* amorphous InGaZnO4 cooled from the melt at 3 K/ps, O atom (of a hydroxyl; neighbours Zn at 2.05 Å (which has 5 O), Zn at 2.08 Å (5 O), In at 2.34 Å (5 O); H at 0.973 Å; 0.97 Å from the defect) at interstitial H (charge +1; as a hydroxyl; nearest metals Zn at 2.5 Å, Zn at 2.6 Å, In at 2.7 Å, Zn at 2.9 Å and Zn at 3.0 Å), 1 eV broadening, energy scale calibrated to ZnO's measured peak: LAK with a full core hole on r²SCAN geometries (remark: such values missed their lab check; a learned potential made the glass) O K-edge absorption onset at a cross section of 0.25 Mb 533.26 eV, E_centroid (O K-edge XAS, 528–548 eV) 539.11 eV, photon energy of the 1st of 2 absorption maxima at the oxygen K edge 536.5 eV, O K-edge absorption peak energy (2nd of 2 peaks) 544.6 eV